Calculated properties

crystal & symmetry & case & theory & remark & result \\
\hline
hexagonal GaN & - & Sn replacing Ga next to Li replacing Ga, charge -1, Cs symmetry, local vibrational mode: the highest of 9, mostly of atoms other than the defect's Li & HSE06 at r2SCAN's lattice & may lie within the host's longitudinal optical band & harmonic vibrational frequency 771 cm⁻¹ \\
the product complex of the gas-phase ligand exchange MoO2(acac)2 + Al(CH3)3 → MoO2(acac)(CH3) + Al(acac)(CH3)2 & - & singlet; acac: acetylacetonate & ωB97X-D3(BJ) & - & ΔS with respect to the free reactants at 298 K and 1 bar -176.5 J/(mol K); Hirshfeld partial charge summed over the first reactant's atoms 0.12 e \\
Ag substituting for Al at the (112)[1-10] symmetric tilt grain boundary in θ-CuAl2 & - & 1.21 solute atoms per nm² & LAK + Landauer transport & the same calculation in r2SCAN missed its lab check on pure metals' clean boundaries; may include another fault beside the boundary; a lower structure may exist; may not be converged & RA_doped − RA_clean 0.024 fΩ m²; specific resistance 0.637 fΩ m²; R̄ 38.3 %; Landauer conductance per unit cross-sectional area 0.6011 ×10¹⁵ S/m² \\
monoclinic HfO2 & P21/c & Nb on Hf's site next to Zr on Hf's site, charge 0, spin 1/2, about C1 symmetry, nucleus: Nb with 7 O at 2.00 to 2.26 Å, part of the defect and with the most spin & PBEsol on HSE06 geometries & transition-metal guests' couplings missed their lab check; much of the isotropic part may be the PAW potential's error; the PAW potential put a test molecule's isotropic part far off; the orbital term is left out, and may be large & ⁹³Nb isotropic hyperfine coupling constant -135 MHz \\
interstitial Y atom in amorphous SiOC with 9% C and no H & - & Fermi level at mid-gap & DD-PBE0 on r2SCAN geometries & not checked against measurements; the glass is a bond-switching model & charge state with the lowest formation energy 1 e \\
CN on Ni-terminated δ-Ni₂Si(100) (b < a < c setting) with 8.6 SiCl nm⁻² preadsorbed & - & 1.05 nm² cell & RPBE//rev-vdW-DF2 & the same calculation in rev-vdW-DF2 missed its lab check on clean surfaces; the layer has a lower arrangement that the search missed & formation energy taking CH₄(g), NH₃(g) and H₂(g) as reference states 4.40 eV; ΔE_ads relative to the clean surface (positive = weaker adsorption) 1.96 eV \\
amorphous indium-gallium oxide (1:2 In:Ga) & - & Ga atom (bonded to 4 O; 3.61 Å from the defect) at an O vacancy holding one H (charge -1; as H on metal; the missing O was bonded to 2 Ga; nearest metals Ga at 1.4 Å, Ga at 1.7 Å, Ga at 2.6 Å, In at 2.9 Å and In at 3.5 Å) & r2SCAN & not checked against measurements; a learned potential made the glass; metals trap two of the electrons, and in HSE06 such forms are almost never as stable as charge +1; without the cell's charged background, about 0.2 eV higher per unit of positive charge; with the core hole its sign may differ & initial-state gallium 1s core-electron binding energy minus its mean value in the film without defects -0.02 eV; initial-state Ga 1s core-level binding energy shift relative to the same atom in the defect-free structure -0.16 eV \\
reaction Ni(tmeda)Cl2* + Al* → Ni(tmeda)Cl* + AlCl* on Al-terminated NiAl(100) & - & tmeda: tetramethylethylenediamine & rev-vdW-DF2 & this method missed its lab check; the barrier may be too low, as DFT didn't follow the whole path; the barrier may be far too high, as the path may not begin at the reactant's lowest pose & energy barrier measured from the isolated adsorbed reactants 1.16 eV \\
zircon (ZrSiO₄) & - & P replacing Si, charge 0, spin 1/2, about Cs symmetry, nucleus: O with 1 Si at 1.61 Å and 2 Zr at 2.19 to 2.21 Å, 2.21 Å from the atom with the most spin, mean of 2 alike & HSE06 & this charge is never the stable one & isotropic hyperfine parameter a for ¹⁷O 6.21 MHz; ¹⁷O dipolar hyperfine coupling T (A∥ = a_iso + 2T) -1.75 MHz; ∫(ρ↑ − ρ↓) dV over the atom's Voronoi cell 0.041 electrons; site-projected net spin of s character (PAW sphere) -0.001 electrons; integrated p spin density inside the atomic PAW sphere 0.001 electrons \\
H₂O adsorbed on a (211) iridium surface already carrying 1.6 ethylcyclopentadienyl ligands per square nanometer & - & 1.82 nm² cell & RPBE//rev-vdW-DF2 & the same calculation in rev-vdW-DF2 missed its lab check on clean surfaces; the clean surface's cell may differ in width & ΔE_ads relative to the clean surface (positive = weaker adsorption) 0.13 eV \\
reaction AlBr* + H* → Al* + HBr* on Al-terminated D023-ZrAl3(110) & - & - & rev-vdW-DF2 & this method missed its lab check; the path's real top is probably higher; only an estimate, as no saddle converged & energy barrier measured from the isolated adsorbed reactants 1.64 eV \\
amorphous multicomponent oxide with In, Ga and Zn cations in a mole ratio of 1:3:2 & - & O atom (bonded to 2 In and 2 Ga; 2.42 Å from the defect) at an O vacancy (charge +2; the missing O was bonded to 1 In, 2 Ga and 1 Zn; nearest metals In at 2.1 Å, Zn at 2.3 Å, Ga at 2.4 Å, Ga at 2.4 Å and In at 2.8 Å) & HSE06 on r2SCAN geometries & such values missed their lab check; a learned potential made the glass & oxygen-17 quadrupolar coupling C_Q -2.91 MHz \\
the aqueous cleavage of the Si-O bond of SiF3-OHf(OH)3 (a cluster model of a silicate of Hf) by H3PO4 & - & 3 further explicit waters, etchant at 1 mol/L, associative path & LC-ωPBE-D3(BJ)/SMD//B3LYP-D4 & this method missed its lab check; the metal has fewer neighbors than in many solids, so may react far more easily than its film; the metal may hold too few waters; forms with a further bridge, which can be much lower, were left out & Gibbs energy of activation at 25 °C taken as the largest increase from the reactants or any preceding minimum 60.8 kJ/mol; log10 of the per-bond transition state theory rate in s⁻¹ at 25 °C in 1 M etchant 2.1 \\
pristine Pt(111) & - & Cl atom (bonded to Hf) of intact adsorbed HfCl4, coverage 0.94 per nm² & RPBE ΔSCF on r2SCAN+rVV10 geometries & not checked against measurements; a charge-transfer final state, so the main line may lie higher & Cl 2p3/2 binding energy shift relative to Cl bonded to Hf in gas-phase HfCl₄ (work function of the adsorbate-free surface added) -2.38 eV \\
Si0.5Ge0.5(100)-(2×1), with one Cl on each dimer atom & - & etch step (*Si)GeCl3 + *Si-Cl → *Si-*Si + GeCl4(g), where the two that stay were already bonded before the step (GeCl4 leaving, with a neighbour's Cl; once the site has reacted with 2 HCl), at the Ge that starts bonded to Cl at 2.15, Cl at 2.16, Cl at 2.16 and Si at 2.45 Å, whose 2.45 Å bond breaks, 1.22 nm² cell & HSE06-D3(BJ)//r2SCAN+rVV10 & includes the strain of a crowded layer; its k-points omit Γ, so the gap may be too wide; may include the relief of strain in an etched pit; one random arrangement of the alloy & calculated electronic gap of the thin product slab (surface states included, no gas-phase products present) 1.43 eV; position of the slab's highest occupied electronic level after the step and loss of any gaseous product (vacuum level set to zero) -6.55 eV; lowest unoccupied energy level of the slab relative to vacuum after the reaction step and removal of any gaseous product -5.12 eV \\
Si₂N₂O & Cmc2₁ & Ni at an interstitial site, in the lowest form on its migration path & HSE06 & a rival form or path lies close; the supercell may bias an open shell's anisotropy; not checked against measurements & minimum eigenvalue of the elastic dipole tensor P(q = +1), electron chemical potential at the VBM (positive for a defect that expands the host) -5.0 eV; elastic dipole tensor, middle principal component, q = +1, EF at VBM, positive if the defect expands the lattice -3.3 eV; largest principal value of the elastic dipole tensor in charge state +1 with the Fermi level at the VBM (positive for lattice expansion) -0.9 eV \\
H/Si(100)-(2×1) at 1 ML coverage (one H on each dimerized Si) & - & band of the antisymmetric Hf-O stretch of O bonded to C and Hf (mixed with the O-C stretch of CH3 bonded to O; one mode per cell) at the reacting site after the step Si-H* + Hf(OMe)4 → Si-Hf(OMe)3* + MeOH, 1.2 nm² cell & r2SCAN+rVV10 & the product may have lower forms & harmonic frequency 506 cm⁻¹; harmonic frequency with H replaced by D 479 cm⁻¹ \\
the aqueous cleavage of the Nb-O bond of NbO(OH)2-ONbO(OH)2 (a cluster model of Nb2O5) by water & - & 3 further explicit waters, in pure water, hydrolysis & ωB97M-V/SMD//B3LYP-D4 & this method missed its lab check; the metal has fewer neighbors than in many solids, so may react far more easily than its film; the metal may hold too few waters; ωB97M-V's barriers on metals are below measured ones; forms with a further bridge, which can be much lower, were left out & gas-phase ΔEel part of the activation Gibbs energy at 25 °C 59.1 kJ/mol; continuum solvation contribution to ΔG‡ at 25 °C -17.0 kJ/mol; zero-point component ΔE_ZPE of the Gibbs activation energy at 25 °C -2.1 kJ/mol; finite-temperature enthalpy correction to the Gibbs free energy barrier (without ZPVE) at 25 °C -3.4 kJ/mol; entropic contribution (−TΔS‡) to the Gibbs free energy of activation at 25 °C 5.8 kJ/mol \\
glassy HfOF₂ & - & reaction Hf(CO)2* + 4 F* → Hf vacancy + HfF4(CO)2(g) at a top Hf atom (originally bonded to 6 F), 1.39 nm² cell & r2SCAN+rVV10 & not checked against measurements; a state may be metastable; one site of one small amorphous model & etch product desorption energy 3.17 eV \\
reaction Al(N(CH₃)₂)3* + CuCl* → Al(N(CH₃)₂)3Cl* + Cu* on Al/Cu-terminated η2-CuAl(001) (axes b < c < a) & - & - & r2SCAN+rVV10//rev-vdW-DF2 & the same calculation in rev-vdW-DF2 missed its lab check & energy barrier measured from the isolated adsorbed reactants 1.22 eV \\
bare C54-TiSi2(001) & - & C atom (in C3CoO3; bonded to O and Co, and to Si and Ti of the surface) of reacted Co(CO)3(NO) (split into C3CoO3 (on Si and Ti), N (on Si and Ti) and O (on Si and Ti)), coverage 0.64 per nm² & PBEsol ΔSCF on r2SCAN+rVV10 geometries & its lab check passed, but had no case like this; the thin slab distorts; the surface is metastable, as it has a lower form; other products may be lower & EB(C 1s) (EF = 0, calibrated to one experimental line) 285.62 eV \\
zincblende BN & - & C replacing N next to C replacing N, charge 0, atom: N with 4 B at 1.57 to 1.60 Å, 2.6 Å from the defect & HSE06 ΔSCF on r2SCAN geometries & such values missed their lab check & N 1s BE shift vs. pristine crystal 0.08 eV \\
Al(CH₃)₃* to Al(CH₃)₂* + CH₃* conversion on an acac-precovered Mo(110) surface (2.3 acac per nm²) & - & 1.75 nm² cell, acac: acetylacetonate & rev-vdW-DF2 & the layer has a lower arrangement that the search missed & dTS(Al-C), breaking bond 2.60 angstrom; magnitude of the TS imaginary frequency with the slab atoms held fixed 45 cm⁻¹; net atomic Bader charges summed over the adsorbate in the transition state -0.24 e; ZPE correction to the forward barrier -0.02 eV \\
gas-phase ion-pair formation e⁻ + Zr(GeH3)(NMe2)3 → Zr(NMe2)3⁺ + GeH3⁻ + e⁻ & - & - & B2GP-PLYP-D3(BJ)//ωB97X-D3(BJ) & not checked against measurements & thermochemical reaction threshold ΔE(0 K) 6.63 eV \\
amorphous indium-zinc oxide (1:5 In:Zn) & - & O atom (bonded to 1 In and 3 Zn; 4.00 Å from the defect) at interstitial H (charge -1; as a hydroxyl; nearest metals Zn at 2.3 Å, Zn at 2.5 Å, Zn at 2.5 Å, Zn at 2.5 Å and In at 2.8 Å) & r2SCAN & not checked against measurements; a learned potential made the glass; it may ionize in a larger cell; metals trap two of the electrons, and in HSE06 such forms are almost never as stable as charge +1; includes a lasting rearrangement of the glass; without the cell's charged background, about 0.2 eV higher per unit of positive charge; with the core hole its sign may differ & initial-state oxygen 1s core-electron binding energy minus its mean value in the film without defects -0.43 eV; initial-state O 1s core-level binding energy shift relative to the same atom in the defect-free structure -0.12 eV \\
amorphous indium-zinc oxide (2:1 In:Zn) & - & O atom (bonded to 3 In and 1 Zn; 3.86 Å from the defect) at interstitial H (charge -1; as H on metal; nearest metals In at 1.8 Å, In at 1.8 Å, In at 3.2 Å, In at 3.5 Å and In at 3.6 Å) & r2SCAN & such values missed their lab check; a learned potential made the glass; usually not the lowest form at this charge; includes a lasting rearrangement of the glass & oxygen-17 quadrupolar coupling C_Q 1.97 MHz; ηQ 0.88 \\
bare Cu(111) & - & Ni atom (in C3NiO3; bonded to 3 C, and to 3 Cu of the surface) of the adsorbed product of the step Ni(CO)4 → Ni(CO)3* + CO*, coverage 1.14 per nm² & r2SCAN ΔSCF on r2SCAN+rVV10 geometries & not checked against measurements; the product may have lower forms; less sure for a transition metal in a compound & shift in Ni 2p3/2 core ionisation energy (binding energy plus adsorbate-free surface work function) relative to nickel attached to 4 C in Ni(CO)₄ gas -2.80 eV; Ni 2p3/2 binding-energy shift excluding final-state relaxation, with the pre-adsorption surface work function added (reference: Ni bonded to 4 C in gas-phase Ni(CO)₄) -0.30 eV; final-state (FS) term of the Ni 2p3/2 CLS (ref. Ni bound to 4 C in Ni(CO)₄ gas, adsorbate-free surface WF added) -2.50 eV \\
Ge(111) with a monolayer of H (one on each outermost Ge atom) & - & etch step (*Ge)GeH(OH)2 → *GeH + Ge(OH)2(g) (Ge(OH)2 leaving), 1.25 nm² cell & r2SCAN+rVV10 & - & ZPE correction to the activation barrier -0.07 eV; zero-point correction to the reaction energy to the separated products -0.04 eV \\
clean m-ZrO₂(-111) & - & O atom (bonded to C, and to Zr of the surface) of intact adsorbed CF3COOH, coverage 0.75 per nm² & r2SCAN+rVV10 & at best metastable, as a reacted form is lower; a bond of the surface opens & d_O-C 1.31 angstrom; adsorbate–surface O–Zr bond length 2.07 angstrom; Δz above the uppermost heavy atom of the adsorbate-free surface 0.7 angstrom \\
bare β-Ga2O3(010) & - & ordered monolayer of the phosphonic acid C8H19O3P (R-PO(OH)2 → RPO3H* + H*, R = octyl, H* on a surface anion), 4.37 molecules per nm², 3 per cell & optB88-vdW on rev-vdW-DF2 geometries & this kind of calculation missed its lab check; such changes were mostly too negative; protons moved, so the layer isn't quite the equation's product & change in work function after coating, taken as the vacuum-level step with band bending neglected -1.15 eV \\
the reaction CH3* → CH2* + H* on Ru(10-15) precovered with 7.4 CH3 per nm² & - & 1.35 nm² cell & harmonic transition-state theory on rev-vdW-DF2 & this method missed its lab check on clean surfaces' barriers & log10(kf/s⁻¹) at 200 °C 9.9; log10(kf/s⁻¹) at 300 °C 10.4; log10(kf/s⁻¹) at 400 °C 10.8; base-10 logarithm of the per-site reverse rate constant in s⁻¹ at 300 °C and unit coverages 7.4 \\
SnO2 & P42/mnm & rutile-type structure, in tension along [001], other stresses relaxed & RPBE & - & σ_true at 1% tensile strain 2.61 GPa; σ_true at 2.5% tensile strain 6.20 GPa; σ_true at 5% tensile strain 11.4 GPa; σ_true at 7.5% tensile strain 15.6 GPa; σ_true at 10% tensile strain 19.0 GPa; σ_true at 12.5% tensile strain 21.8 GPa \\